Simulation summary

DFT (r2SCAN) predicts that an extra Rh atom in amorphous AlN (charge +2, mean over cells' lowest sites) (remark: this method missed its lab check; a learned potential made the glass; charge or spin leaves the guest in some cells) has a distance from Rh to its nearest atom of 2.05 Å. r2SCAN with a full core hole gives an O atom (of a hydroxyl; neighbours In at 2.14 Å (which has 5 O), In at 2.22 Å (6 O), In at 2.33 Å (5 O); H at 1.001 Å; 1.0 Å from the defect) at interstitial H (charge +1; as a hydroxyl; nearest metals In at 2.5 Å, In at 2.6 Å, In at 2.7 Å, In at 2.9 Å and In at 3.0 Å) in a-In-Zn-O (cation ratio In:Zn = 5:1) (remark: such values missed their lab check; a learned potential made the glass) a shift of the onset of the O K-edge absorption (relative to the same atom without the defect) of 2.01 eV and a shift of the centroid of the O K-edge absorption (relative to the same atom without the defect) of 1.13 eV. HSE06 on r2SCAN geometries predicts that an O atom (neighbours In at 2.11 Å (which has 5 O), In at 2.11 Å (4 O), In at 2.13 Å (6 O), Zn at 2.23 Å (3 O); 2.64 Å from the defect) at an O vacancy with one H 2.9 Å away (charge 0; as H on metal; the missing O was bonded to 3 In and 1 Zn; the metals nearest to the vacant site are In at 2.1 Å, In at 2.2 Å, Zn at 2.3 Å, In at 2.3 Å and In at 3.6 Å) in amorphous 4:1:1 indium-gallium-zinc oxide (remark: not checked against measurements; a learned potential made the glass; it may ionize in a larger cell; this form is never the stable one in HSE06) has an isotropic ¹⁷O hyperfine coupling of -96.0 MHz, a principal ¹⁷O hyperfine value (smallest in size) of -87.0 MHz, a principal ¹⁷O hyperfine value (middle in size) of -88.0 MHz and a principal ¹⁷O hyperfine value (largest in size) of -112 MHz. r2SCAN+rVV10//rev-vdW-DF2 gives the dissociation of adsorbed N$_2$H$_4$ into adsorbed NH$_2$NH and H on PF$_3$-precovered Rh(111) (3.0 PF$_3$ per nm²) (in-plane cell area 1.01 nm²) (remark: not checked against measurements; the slab's lower magnetic state isn't used) a reaction energy (each species adsorbed separately) of -0.38 eV.